crystal & symmetry & system & method & remark & isotropic ¹³C hyperfine coupling a [MHz] & axial ¹³C hyperfine coupling b (A∥ = a + 2b) [MHz] & net spin on the atom (in its Voronoi cell) [electrons] \\
\hline
4H-SiC & P63mc & O on C's site next to a vacancy of Si, 4H polytype, charge +1, spin 3/2, on the hexagonal site of C and the quasi-cubic site of Si, about Cs symmetry, nucleus: C with 4 Si at 1.88 to 1.90 Å, 2.9 Å from the atom with the most spin, mean of 4 alike & DD-PBE0 on HSE06 geometries & a state with opposed spins is lower; not HSE06's ground state & 6.65 & 1.66 & 0.046 \\
cubic diamond (carbon) & - & divacancy (V2) (v_C–v_C), charge 0, spin 1, about C2 symmetry, nucleus: C with 3 C at 1.49 to 1.51 Å, with the most spin, mean of 2 alike & DD-PBE0 on HSE06 geometries & the ground state is unsure; may be spin-contaminated & 103 & 28.8 & 0.551 \\